Calculated properties

Compound & Symmetry & Theory & Heat of formation [eV/atom] \\
\hline
Y$_2$Te$_3$ (yttrium telluride) & R$\bar{3}$m & r²SCAN+D4 & -1.6 \\